formula; space group; case; method; remark; ΔE_sub [eV]
YRb2CsI6; R3; Br_I (site 1 of 2), 1 out of 18; r2SCAN; -; -0.62
stibnite Sb2S3; Pnma; Hf substituting for Sb (3-fold site), 1 in 16; r²SCAN+D3(BJ); doubtful; -2.85
Hf3ZrC2; R-3m; Sc substituting for Hf, 1 in 12; PBEsol; -; 0.27
AlZn2LiO4; I-42m; Pb_Al, 1 out of 5; r²SCAN+rVV10; -; 6.85